Within GGA-PBE, Al2AsSb (P3m1) is found to have a formation energy from the elements of -0.28 eV per atom.